Calculated properties

When P on Si's site next to S on C's site in 4H-SiC (P63mc) (in its lowest form at each charge) is calculated with DFT (r2SCAN) (remark: not checked against measurements), the P_min (q = +1, EF at VBM), lowest principal value of the elastic dipole tensor Pij (P > 0 for expansion) is 8.1 eV, the middle principal elastic dipole moment at charge +1, Fermi level at VBM (sign convention: positive expands the crystal) is 12.8 eV and the maximum eigenvalue of the elastic dipole tensor Pij for q = +1 and EF = E_VBM (positive = expansive) is 21.6 eV.